ordered AlP0.875As0.125 (space group Fmm2) by GFN1-xTB (tight binding) => minimum optical phonon frequency ω_min at the Γ point (imaginary modes negative) 91.71 cm⁻¹